{"formula": "hydroxylated α-cristobalite SiO2(101) (single silanols, 4.9 OH/nm²)", "case": "surface Si atom (bonded to 3 O, and to Si of the adsorbate; 1.7 Å below the adsorbate-free surface's top heavy atom) beside reacted SiF2 (turned into F2HOSi (with OH from the slab, on Si)), coverage 0.61 per nm²", "xc": "r²SCAN+rVV10", "remark": "other products may be lower", "shortest Si–O bond [angstrom]": 1.62, "max. Si-O bond distance [angstrom]": 1.63, "Si–Si(adsorbate) bond length [angstrom]": 2.34}